Relaxed structures from a DFT study of interstitial Zr at the Frank partial of interstitial type in Si (Fd-3m)

They can include metastable forms and reference structures, such as a clean host or a free molecule. Learned potentials proposed many of the starting structures, and made any amorphous part.

The defect in the dipole's cell (Si624Zr), relaxed in r2SCAN:
625
Lattice="20.0514 -20.3168 -0.0005 20.2121 20.3168 -0.0013 0 0 15.3992" pbc="T T T"
Si 25.359 -12.405 0.019
Si 18.648 -9.761 0.019
Si 14.138 -9.124 0.007
Si 20.894 -9.023 0.037
Si 14.144 -6.742 0.043
Si 23.35 5.909 0.049
Si 25.578 6.809 0.029
Si 18.805 9.02 0.034
Si 25.588 9.201 -0.002
Si 21.053 9.772 0.012
Si 14.337 12.395 0.023
Si 25.372 -10.065 0.055
Si 27.658 -9.542 0.098
Si 27.656 -7.164 0.114
Si 20.911 -6.677 0.074
Si 29.933 -6.622 0.14
Si 23.186 -6.006 0.091
Si 16.376 -5.885 0.066
Si 23.22 -3.64 0.124
Si 16.385 -3.509 0.114
Si 11.799 -2.801 0.119
Si 18.661 -2.736 0.122
Si 21.054 2.745 0.111
Si 27.985 3.1 0.073
Si 23.34 3.522 0.087
Si 16.459 3.603 0.132
Si 16.504 5.979 0.093
Si 9.782 6.553 0.128
Si 18.784 6.668 0.07
Si 12.048 7.13 0.115
Si 12.045 9.508 0.099
Si 14.326 10.051 0.056
Si 29.944 -4.247 0.194
Si 25.5 -2.95 0.152
Si 25.508 -0.557 0.237
Si 18.708 -0.365 0.185
Si 20.981 0.372 0.18
Si 14.172 2.893 0.161
Si 9.76 4.159 0.174
Si 14.175 0.474 0.274
Si 11.914 -0.291 0.423
Si 27.786 0.016 0.397
Si 8.289 -1.331 1.473
Si 31.395 1.391 1.55
Si 6.001 -1.13 1.6
Si 33.732 -1.101 1.713
Si 5.944 1.13 1.657
Si 33.677 1.162 1.658
Si 3.832 1.955 1.747
Si 22.075 18.354 1.738
Si 19.743 -19.146 1.769
Si 17.563 -15.99 1.849
Si 6.38 -4.752 1.843
Si 8.5 -3.623 1.841
Si 35.838 -1.944 1.764
Si 37.812 1.984 1.763
Si 31.183 3.702 1.832
Si 33.309 4.81 1.85
Si 22.124 16.013 1.837
Si 19.926 19.16 1.763
Si 24.117 -16.064 1.873
Si 19.758 -15.203 1.862
Si 26.445 -13.26 1.943
Si 13.096 -13.178 1.877
Si 19.758 -12.872 1.902
Si 15.277 -12.214 1.897
Si 21.992 -12.149 1.921
Si 15.28 -9.857 1.929
Si 10.813 -9.545 1.895
Si 17.507 -9.012 1.948
Si 10.856 -7.171 1.89
Si 33.329 -4.737 1.91
Si 35.621 -4.247 1.878
Si 6.362 4.734 1.899
Si 28.846 7.26 1.893
Si 22.203 9.031 1.938
Si 28.886 9.63 1.896
Si 24.427 9.901 1.92
Si 17.706 12.153 1.92
Si 24.431 12.258 1.885
Si 19.939 12.885 1.897
Si 26.612 13.241 1.867
Si 19.932 15.216 1.858
Si 28.745 -10.456 2.027
Si 22.011 -9.815 1.959
Si 24.287 -9.195 1.982
Si 31.011 -7.532 2.05
Si 24.307 -6.834 2.014
Si 17.521 -6.651 1.986
Si 26.589 -6.221 2.039
Si 12.98 -6.015 1.971
Si 19.783 -5.884 2.003
Si 12.967 -3.583 2.034
Si 19.814 -3.52 2.041
Si 15.229 -2.731 2.046
Si 24.495 2.73 2.012
Si 19.899 3.527 2.033
Si 26.748 3.626 2.018
Si 19.929 5.892 1.996
Si 26.736 6.068 1.957
Si 13.116 6.199 2.042
Si 22.194 6.666 1.972
Si 15.395 6.824 2.015
Si 8.698 7.485 2.038
Si 15.415 9.187 1.983
Si 17.69 9.817 1.957
Si 10.964 10.414 2.033
Si 13.254 13.251 1.95
Si 26.622 -3.816 2.07
Si 28.905 -3.191 2.137
Si 22.102 -2.799 2.053
Si 22.139 -0.419 2.1
Si 24.416 0.328 2.135
Si 17.57 0.422 2.115
Si 17.607 2.798 2.057
Si 10.795 3.154 2.132
Si 13.076 3.795 2.077
Si 15.304 -0.338 2.172
Si 28.828 -0.769 2.433
Si 10.873 0.72 2.423
Si 8.82 -0.062 3.333
Si 30.842 0.092 3.392
Si 5.02 -1.916 3.548
Si 32.517 -1.576 3.623
Si 7.146 1.598 3.576
Si 34.648 1.952 3.602
Si 20.747 -18.343 3.7
Si 2.863 -1.155 3.657
Si 36.831 -1.14 3.691
Si 2.833 1.157 3.675
Si 36.8 1.174 3.676
Si 18.917 18.356 3.696
Si 20.831 -16.001 3.783
Si 23.048 -15.266 3.801
Si 16.468 -15.22 3.777
Si 23.082 -12.954 3.842
Si 16.439 -12.897 3.816
Si 18.651 -12.095 3.83
Si 11.959 -10.212 3.818
Si 9.707 -6.52 3.804
Si 5.175 -4.203 3.757
Si 9.725 -4.134 3.789
Si 32.242 -3.872 3.828
Si 7.447 3.88 3.82
Si 29.971 4.191 3.789
Si 34.509 4.246 3.766
Si 29.993 6.583 3.802
Si 32.129 7.742 3.801
Si 25.586 9.196 3.846
Si 27.741 10.279 3.819
Si 21.051 12.113 3.824
Si 27.784 12.639 3.797
Si 23.26 12.932 3.804
Si 16.616 12.957 3.844
Si 16.64 15.272 3.805
Si 23.22 15.252 3.767
Si 18.855 16.013 3.78
Si 25.361 -12.401 3.868
Si 25.375 -10.06 3.904
Si 18.654 -9.755 3.869
Si 27.661 -9.535 3.947
Si 14.12 -9.151 3.855
Si 20.902 -9.012 3.887
Si 14.135 -6.761 3.892
Si 20.925 -6.661 3.923
Si 23.204 -5.978 3.941
Si 16.37 -5.894 3.914
Si 27.916 2.82 3.948
Si 23.339 3.522 3.939
Si 23.345 5.908 3.9
Si 16.504 5.979 3.942
Si 18.784 6.668 3.918
Si 25.575 6.802 3.878
Si 18.804 9.02 3.884
Si 21.052 9.77 3.86
Si 14.327 10.05 3.907
Si 14.339 12.395 3.875
Si 27.657 -7.154 3.961
Si 29.924 -6.585 3.98
Si 29.935 -4.192 4.025
Si 23.246 -3.602 3.977
Si 16.383 -3.515 3.963
Si 25.533 -2.898 4.001
Si 11.798 -2.802 3.968
Si 18.661 -2.739 3.969
Si 18.716 -0.367 4.027
Si 20.995 0.372 4.018
Si 21.054 2.746 3.959
Si 14.172 2.892 4.01
Si 16.46 3.603 3.98
Si 9.76 4.158 4.023
Si 9.783 6.552 3.978
Si 12.049 7.126 3.965
Si 12.048 9.503 3.951
Si 25.528 -0.474 4.104
Si 14.172 0.473 4.122
Si 11.911 -0.291 4.272
Si 27.792 0.287 4.27
Si 8.291 -1.329 5.321
Si 6.004 -1.129 5.448
Si 31.369 1.361 5.389
Si 5.947 1.131 5.508
Si 33.656 1.157 5.5
Si 19.728 -19.146 5.621
Si 35.824 -1.942 5.614
Si 33.714 -1.106 5.554
Si 3.836 1.956 5.597
Si 37.791 1.982 5.616
Si 22.069 18.355 5.593
Si 19.918 19.16 5.621
Si 24.118 -16.063 5.722
Si 17.561 -15.992 5.696
Si 19.756 -15.203 5.71
Si 13.085 -13.191 5.722
Si 19.759 -12.872 5.75
Si 15.269 -12.221 5.741
Si 10.811 -9.555 5.741
Si 10.856 -7.178 5.736
Si 6.379 -4.749 5.691
Si 35.62 -4.245 5.727
Si 8.499 -3.621 5.689
Si 31.189 3.668 5.694
Si 6.363 4.735 5.748
Si 33.307 4.799 5.699
Si 28.844 7.234 5.735
Si 28.89 9.613 5.737
Si 24.428 12.262 5.731
Si 19.939 12.885 5.747
Si 26.608 13.245 5.713
Si 19.931 15.217 5.709
Si 22.123 16.014 5.688
Si 26.446 -13.259 5.792
Si 21.993 -12.148 5.769
Si 15.276 -9.864 5.776
Si 22.013 -9.813 5.808
Si 24.289 -9.191 5.83
Si 17.505 -9.014 5.795
Si 17.52 -6.654 5.834
Si 12.978 -6.02 5.819
Si 33.326 -4.731 5.755
Si 19.926 5.892 5.845
Si 26.728 6.056 5.806
Si 22.189 6.665 5.822
Si 22.201 9.031 5.787
Si 15.416 9.187 5.833
Si 17.69 9.817 5.807
Si 24.422 9.907 5.762
Si 17.706 12.154 5.771
Si 13.252 13.256 5.798
Si 28.745 -10.455 5.874
Si 31.006 -7.521 5.883
Si 24.309 -6.828 5.862
Si 26.59 -6.214 5.886
Si 19.782 -5.884 5.85
Si 26.624 -3.806 5.918
Si 12.966 -3.586 5.882
Si 19.812 -3.52 5.889
Si 22.1 -2.794 5.903
Si 15.227 -2.733 5.893
Si 24.481 2.742 5.881
Si 17.606 2.797 5.906
Si 19.898 3.527 5.882
Si 26.74 3.608 5.861
Si 13.077 3.792 5.926
Si 13.118 6.195 5.891
Si 15.396 6.823 5.866
Si 8.699 7.485 5.887
Si 10.962 10.421 5.875
Si 28.902 -3.165 5.979
Si 22.122 -0.416 5.955
Si 15.302 -0.339 6.016
Si 24.389 0.344 5.996
Si 17.567 0.421 5.956
Si 10.796 3.153 5.982
Si 28.809 -0.717 6.294
Si 10.875 0.719 6.273
Si 8.822 -0.063 7.184
Si 30.83 0.096 7.264
Si 5.026 -1.917 7.396
Si 7.148 1.598 7.426
Si 20.748 -18.342 7.545
Si 32.503 -1.574 7.473
Si 2.87 -1.154 7.504
Si 36.805 -1.141 7.548
Si 2.834 1.157 7.521
Si 36.771 1.173 7.53
Si 34.611 1.943 7.458
Si 20.83 -16.002 7.63
Si 23.048 -15.267 7.649
Si 16.469 -15.222 7.624
Si 9.707 -6.52 7.648
Si 5.175 -4.204 7.607
Si 9.725 -4.133 7.636
Si 29.97 4.191 7.639
Si 34.512 4.242 7.613
Si 32.129 7.743 7.646
Si 27.783 12.64 7.639
Si 23.221 15.251 7.616
Si 18.853 16.013 7.63
Si 18.898 18.357 7.551
Si 23.08 -12.955 7.69
Si 16.437 -12.899 7.66
Si 25.36 -12.403 7.716
Si 18.649 -12.098 7.676
Si 11.958 -10.211 7.667
Si 18.651 -9.758 7.716
Si 14.12 -9.152 7.702
Si 20.899 -9.015 7.734
Si 14.134 -6.762 7.739
Si 32.242 -3.872 7.677
Si 7.447 3.88 7.67
Si 29.994 6.584 7.652
Si 25.564 6.818 7.715
Si 18.805 9.019 7.734
Si 25.581 9.207 7.687
Si 21.052 9.77 7.711
Si 27.74 10.28 7.656
Si 21.052 12.112 7.674
Si 14.337 12.399 7.723
Si 23.261 12.931 7.654
Si 16.614 12.959 7.694
Si 16.639 15.274 7.655
Si 25.374 -10.062 7.751
Si 27.659 -9.539 7.794
Si 27.653 -7.16 7.805
Si 20.92 -6.665 7.771
Si 29.921 -6.592 7.815
Si 23.199 -5.983 7.789
Si 16.368 -5.896 7.762
Si 23.237 -3.607 7.826
Si 16.379 -3.517 7.811
Si 25.523 -2.905 7.849
Si 11.799 -2.802 7.816
Si 18.656 -2.741 7.817
Si 21.045 2.747 7.814
Si 27.903 2.832 7.805
Si 23.328 3.527 7.802
Si 16.46 3.602 7.829
Si 23.339 5.913 7.754
Si 16.504 5.977 7.793
Si 9.783 6.552 7.826
Si 18.784 6.667 7.769
Si 12.05 7.126 7.811
Si 12.048 9.502 7.792
Si 14.327 10.053 7.756
Si 29.935 -4.202 7.853
Si 18.696 -0.368 7.873
Si 20.963 0.374 7.862
Si 14.172 2.891 7.86
Si 9.761 4.159 7.873
Si 25.501 -0.482 7.951
Si 14.176 0.473 7.972
Si 11.914 -0.291 8.121
Si 27.749 0.292 8.143
Si 8.292 -1.33 9.171
Si 6.005 -1.13 9.299
Si 31.307 1.368 9.296
Si 33.665 -1.104 9.427
Si 5.947 1.13 9.357
Si 33.604 1.158 9.36
Si 3.836 1.955 9.445
Si 22.076 18.353 9.438
Si 19.732 -19.146 9.465
Si 17.561 -15.992 9.543
Si 6.381 -4.752 9.539
Si 8.501 -3.623 9.539
Si 35.787 -1.934 9.475
Si 37.797 1.982 9.453
Si 31.196 3.697 9.546
Si 33.316 4.811 9.541
Si 22.125 16.012 9.537
Si 19.928 19.16 9.461
Si 24.117 -16.064 9.572
Si 19.756 -15.205 9.559
Si 26.444 -13.26 9.641
Si 13.096 -13.178 9.565
Si 19.755 -12.875 9.598
Si 15.277 -12.216 9.586
Si 21.989 -12.153 9.617
Si 15.278 -9.859 9.623
Si 10.812 -9.544 9.587
Si 17.505 -9.014 9.643
Si 10.855 -7.171 9.583
Si 33.325 -4.728 9.606
Si 35.617 -4.242 9.576
Si 6.362 4.734 9.598
Si 26.717 6.095 9.64
Si 28.845 7.259 9.577
Si 22.202 9.033 9.639
Si 28.886 9.63 9.579
Si 24.424 9.906 9.613
Si 17.707 12.153 9.619
Si 24.43 12.261 9.581
Si 19.94 12.884 9.596
Si 26.612 13.242 9.561
Si 13.25 13.258 9.648
Si 19.932 15.216 9.557
Si 28.744 -10.457 9.723
Si 22.007 -9.82 9.656
Si 24.283 -9.202 9.678
Si 31.008 -7.537 9.717
Si 24.297 -6.842 9.71
Si 17.517 -6.654 9.682
Si 26.58 -6.236 9.732
Si 12.979 -6.016 9.667
Si 19.777 -5.888 9.699
Si 12.967 -3.583 9.731
Si 19.804 -3.525 9.737
Si 15.228 -2.732 9.744
Si 24.478 2.739 9.74
Si 19.892 3.527 9.736
Si 26.723 3.671 9.681
Si 19.926 5.892 9.698
Si 13.117 6.198 9.741
Si 22.19 6.669 9.678
Si 15.396 6.823 9.715
Si 8.697 7.483 9.736
Si 15.416 9.186 9.681
Si 17.69 9.816 9.657
Si 10.963 10.411 9.717
Si 26.609 -3.835 9.759
Si 28.9 -3.225 9.803
Si 22.088 -2.802 9.752
Si 22.081 -0.42 9.791
Si 24.329 0.331 9.816
Si 17.569 0.422 9.812
Si 17.602 2.798 9.757
Si 10.796 3.154 9.832
Si 13.077 3.794 9.776
Si 15.304 -0.338 9.87
Si 28.755 -0.809 10.145
Si 10.876 0.719 10.122
Si 8.823 -0.064 11.034
Si 5.026 -1.919 11.246
Si 30.716 0.118 11.187
Si 32.435 -1.552 11.348
Si 7.148 1.598 11.276
Si 34.632 1.957 11.277
Si 20.75 -18.343 11.391
Si 2.869 -1.156 11.353
Si 36.828 -1.14 11.379
Si 2.836 1.156 11.369
Si 36.789 1.175 11.369
Si 18.915 18.356 11.389
Si 20.829 -16.003 11.48
Si 23.046 -15.268 11.499
Si 16.473 -15.221 11.474
Si 23.077 -12.957 11.54
Si 16.435 -12.899 11.509
Si 18.646 -12.103 11.526
Si 11.98 -10.164 11.515
Si 7.574 -7.673 11.491
Si 9.71 -6.517 11.5
Si 5.178 -4.207 11.457
Si 9.727 -4.132 11.486
Si 32.24 -3.868 11.53
Si 7.447 3.88 11.52
Si 34.514 4.252 11.459
Si 30.032 4.371 11.475
Si 30.054 6.711 11.492
Si 32.175 7.809 11.491
Si 25.586 9.211 11.54
Si 27.744 10.284 11.508
Si 21.053 12.113 11.524
Si 23.263 12.928 11.505
Si 16.615 12.957 11.541
Si 23.222 15.249 11.467
Si 16.64 15.272 11.5
Si 18.854 16.012 11.478
Si 25.357 -12.407 11.566
Si 25.369 -10.068 11.601
Si 18.643 -9.766 11.566
Si 27.655 -9.547 11.644
Si 14.136 -9.128 11.552
Si 20.888 -9.031 11.585
Si 14.142 -6.745 11.59
Si 20.9 -6.687 11.621
Si 23.173 -6.023 11.639
Si 16.375 -5.887 11.613
Si 27.998 3.116 11.574
Si 23.345 5.914 11.606
Si 16.504 5.978 11.643
Si 18.783 6.668 11.621
Si 25.572 6.821 11.57
Si 18.805 9.02 11.584
Si 12.046 9.507 11.645
Si 21.053 9.772 11.562
Si 14.327 10.05 11.604
Si 14.338 12.394 11.57
Si 27.649 -7.171 11.655
Si 29.925 -6.636 11.652
Si 29.948 -4.268 11.668
Si 23.194 -3.662 11.676
Si 16.383 -3.51 11.662
Si 25.466 -2.996 11.69
Si 11.8 -2.801 11.667
Si 18.659 -2.738 11.669
Si 18.706 -0.366 11.731
Si 20.977 0.373 11.728
Si 21.044 2.745 11.664
Si 14.172 2.893 11.711
Si 23.326 3.528 11.654
Si 16.459 3.603 11.681
Si 9.76 4.159 11.723
Si 9.782 6.553 11.677
Si 12.049 7.129 11.663
Si 25.307 -0.612 11.759
Si 14.176 0.474 11.823
Si 11.914 -0.29 11.972
Si 27.527 -0.02 11.957
Si 8.292 -1.331 13.022
Si 6.004 -1.131 13.148
Si 33.716 -1.131 13.234
Si 5.947 1.129 13.206
Si 33.746 1.135 13.216
Si 31.491 1.431 13.172
Si 19.736 -19.146 13.311
Si 35.833 -1.949 13.303
Si 3.836 1.955 13.294
Si 37.802 1.984 13.301
Si 22.075 18.353 13.287
Si 19.927 19.16 13.31
Si 24.117 -16.064 13.422
Si 17.56 -15.991 13.396
Si 19.756 -15.205 13.41
Si 13.103 -13.152 13.421
Si 19.753 -12.876 13.45
Si 15.286 -12.207 13.441
Si 10.819 -9.534 13.441
Si 10.858 -7.164 13.436
Si 6.382 -4.754 13.391
Si 35.621 -4.252 13.425
Si 8.502 -3.624 13.39
Si 31.216 3.773 13.404
Si 6.362 4.734 13.448
Si 33.347 4.84 13.399
Si 28.871 7.285 13.433
Si 28.89 9.648 13.437
Si 24.432 12.258 13.434
Si 19.94 12.885 13.446
Si 26.614 13.239 13.414
Si 19.932 15.216 13.407
Si 22.125 16.012 13.387
Si 26.444 -13.26 13.492
Si 21.988 -12.156 13.469
Si 15.282 -9.851 13.476
Si 22.004 -9.824 13.508
Si 24.28 -9.209 13.53
Si 17.508 -9.012 13.495
Si 17.518 -6.651 13.535
Si 12.983 -6.011 13.519
Si 33.327 -4.739 13.452
Zr 28.86 1.471 13.55
Si 26.724 3.708 13.524
Si 19.928 5.892 13.548
Si 26.744 6.117 13.495
Si 22.191 6.67 13.526
Si 22.203 9.033 13.489
Si 15.415 9.187 13.532
Si 17.69 9.818 13.507
Si 24.428 9.902 13.468
Si 17.706 12.154 13.469
Si 13.253 13.25 13.494
Si 28.743 -10.456 13.575
Si 31.008 -7.528 13.583
Si 24.293 -6.852 13.562
Si 26.576 -6.248 13.586
Si 19.778 -5.888 13.552
Si 26.599 -3.852 13.618
Si 12.968 -3.58 13.582
Si 19.806 -3.524 13.591
Si 28.927 -3.385 13.645
Si 22.09 -2.806 13.606
Si 15.23 -2.73 13.595
Si 24.504 2.736 13.567
Si 17.604 2.799 13.608
Si 19.894 3.528 13.586
Si 13.076 3.795 13.627
Si 13.116 6.199 13.591
Si 15.395 6.823 13.565
Si 8.697 7.484 13.587
Si 10.962 10.417 13.575
Si 22.108 -0.422 13.662
Si 15.305 -0.337 13.721
Si 24.373 0.321 13.707
Si 17.571 0.423 13.665
Si 10.795 3.154 13.682
Si 10.874 0.719 13.973
Si 28.923 -1.092 14.129
Si 8.821 -0.064 14.885
Si 30.88 0.053 15.032
Si 5.025 -1.919 15.096
Si 7.146 1.598 15.126
Si 20.748 -18.343 15.241
Si 32.559 -1.599 15.175
Si 2.869 -1.155 15.203
Si 36.826 -1.142 15.231
Si 2.835 1.156 15.219
Si 36.816 1.173 15.226
Si 34.67 1.963 15.166
Si 18.914 18.356 15.241
Si 20.829 -16.002 15.331
Si 16.476 -15.216 15.328
Si 7.574 -7.676 15.347
Si 5.177 -4.206 15.307
Si 9.726 -4.133 15.339
Si 34.519 4.256 15.321
Si 30.011 4.386 15.341
Si 23.222 15.249 15.317
Si 18.855 16.012 15.329
Si 23.047 -15.268 15.35
Si 23.078 -12.956 15.392
Si 16.438 -12.895 15.366
Si 18.649 -12.099 15.38
Si 11.983 -10.16 15.37
Si 9.709 -6.519 15.353
Si 32.244 -3.892 15.379
Si 7.446 3.88 15.37
Si 30.056 6.726 15.361
Si 32.177 7.815 15.354
Si 27.743 10.281 15.367
Si 21.053 12.113 15.374
Si 23.263 12.928 15.356
Si 16.615 12.957 15.392
Si 16.64 15.271 15.354
